Computed values

We ran HSE on RbNiAsBr6 (P312, No. 149) and found that its largest magnitude of the magnetisation integrated over one Ni-centred atomic sphere is 1.66 μB.
We ran HSE on Cs4CoO4 (cesium cobalt oxide) (I-42m, No. 121) and found that its largest magnitude of the magnetisation integrated over one Co-centred atomic sphere is 3.04 μB and its largest magnitude of the magnetisation integrated over one O-centred atomic sphere is 0.39 μB.
When BaSr2CoO5 (barium strontium cobalt oxide) (I4/mcm, No. 140) is calculated with HSE, the largest magnitude of the magnetisation integrated over one Co-centred atomic sphere is 3.04 μB and the largest magnitude of the magnetisation integrated over one O-centred atomic sphere is 0.37 μB.
When CrF5 (Pbcm) is calculated with HSE, the largest magnitude of the magnetisation integrated over one Cr-centred atomic sphere is 0.84 μB.